Computed values

Calculations on a surface N atom (bonded to H and Si, and to B of the adsorbate; donating an H bond to N; level with the adsorbate-free surface's top heavy atom) beside the adsorbed product of the step N-H* + BCl3 → N-BCl2* + HCl on β-Si3N4(0001) with 6.0 NH2 and 6.0 NH per nm² (coverage 0.67 per nm²) with HSE06 ΔSCF on r2SCAN+rVV10 geometries (remark: its lab check passed, but had no case like this; the product may have lower forms) yield a binding energy Eb of the nitrogen 1s level with respect to the vacuum level of the surface without adsorbates (calibrated to one measured line) of 402.00 eV and a binding energy offset of the nitrogen 1s photoemission peak from the substrate's own peak of 1.56 eV.